Simulation summary

r2SCAN with HSE06 band edges gives a nitrogen antisite on the bismuth site in antiperovskite Mg<sub>3</sub>BiN an emission FWHM at room temperature for electron capture in charge state +2 of 0.30 eV.